PET-OMat-S (machine-learned potential) predicts that WTiNbVO8 (Pm) has a Hill-averaged shear modulus GH of 69.28 GPa, a VRH-averaged elastic modulus E of 185.0 GPa and a highest phonon frequency at q = 0 for the cell used in the calculation of 728.5 cm^-1. DFT-PBE gives ordered Na1.75Li0.25Se (P-43m) a Hill-averaged shear modulus GH of 13.97 GPa, a VRH-averaged elastic modulus E of 35.29 GPa, a highest phonon frequency at q = 0 for the cell used in the calculation of 253.6 cm^-1, a mixing enthalpy with respect to Fm-3m Li2Se and Fm-3m Na2Se of 19.77 meV/atom, a ν_VRH of 0.263 and a vL (polycrystal) of 4.087 km/s. MACE-MPA-0 (machine-learned potential) predicts that Ni2Pd (P-3m1) has a Hill-averaged shear modulus GH of 78.94 GPa, a VRH-averaged elastic modulus E of 207.8 GPa, an elastic constant C11 of 312.3 GPa, an elastic constant C12 of 138.0 GPa, an elastic constant C13 of 116.5 GPa and an elastic constant C33 of 330.2 GPa. MACE-MPA-0 (machine-learned potential) gives GeNi3RuSi (Pmn21) a Hill-averaged shear modulus GH of 56.84 GPa, a VRH-averaged elastic modulus E of 155.3 GPa, a highest phonon frequency at q = 0 for the cell used in the calculation of 352.4 cm^-1 and a mixing enthalpy with respect to Pmn21 Ni4GeSi and Pmn21 Ru4GeSi of 2.406 meV/atom. PET-OMat-S (machine-learned potential) gives B2CoFe2Ni (Fmm2) a Hill-averaged shear modulus GH of 114.4 GPa, a VRH-averaged elastic modulus E of 294.0 GPa, a ν_VRH of 0.285, a vL (polycrystal) of 6.963 km/s, a vt (polycrystal) of 3.816 km/s and a θD from the mean sound velocity of 612.5 K. PET-MAD-S 1.6 (machine-learned potential) predicts that CdO8W2Zn (P2) has a Hill-averaged shear modulus GH of 35.58 GPa, a VRH-averaged elastic modulus E of 98.04 GPa, a ν_VRH of 0.378, a vL (polycrystal) of 4.781 km/s, a vt (polycrystal) of 2.118 km/s and a θD from the mean sound velocity of 313.0 K. DFT (LDA) predicts that AlAs3GaIn2Sb (Pmm2) has a Hill-averaged shear modulus GH of 31.75 GPa, a VRH-averaged elastic modulus E of 81.39 GPa, a highest phonon frequency at q = 0 for the cell used in the calculation of 333.9 cm^-1, a mixing enthalpy with respect to Pmm2 In2GaAlSb4 and Pmm2 In2GaAlAs4 of 7.632 meV/atom, a ν_VRH of 0.282 and an empirically predicted hardness HV of 4.794 GPa. SevenNet-0+D3(BJ) (machine-learned potential) gives In6SSe5 (Cm) a Hill-averaged shear modulus GH of 10.55 GPa, a VRH-averaged elastic modulus E of 28.27 GPa and a ν_VRH of 0.340. PET-OMat-S (machine-learned potential) predicts that Ge2Si4W3 (I4/mmm) has a Hill-averaged shear modulus GH of 142.3 GPa, a VRH-averaged elastic modulus E of 344.1 GPa, an elastic constant C11 of 334.9 GPa, an elastic constant C12 of 140.3 GPa, an elastic constant C13 of 101.3 GPa and an elastic constant C33 of 420.6 GPa. PET-OMat-S (machine-learned potential) predicts that ordered Mg2Si0.5Ge0.5 (P4/mmm) has a Hill-averaged shear modulus GH of 43.08 GPa, a VRH-averaged elastic modulus E of 104.3 GPa, a mixing enthalpy with respect to Fm-3m Mg2Si and Fm-3m Mg2Ge of -0.696 meV/atom, a ν_VRH of 0.210, a vL (polycrystal) of 6.821 km/s and a vt (polycrystal) of 4.131 km/s. SevenNet-l3i5 (machine-learned potential) predicts that Au3Pd5 (I4/mmm) has a Hill-averaged shear modulus GH of 43.43 GPa, a VRH-averaged elastic modulus E of 119.3 GPa, a highest phonon frequency at q = 0 for the cell used in the calculation of 172.7 cm^-1, a ΔH_mix from the Fm-3m end members Au and Pd of -74.23 meV/atom, a ν_VRH of 0.373 and a vL (polycrystal) of 3.886 km/s. PBEsol+D3(BJ) predicts that ordered NaBr0.75Cl0.25 (Pm-3m) has a Hill-averaged shear modulus GH of 15.18 GPa, a VRH-averaged elastic modulus E of 38.29 GPa, a mixing enthalpy with respect to Fm-3m NaCl and Fm-3m NaBr of 9.047 meV/atom, a ν_VRH of 0.261, a vL (polycrystal) of 3.825 km/s and a vt (polycrystal) of 2.175 km/s.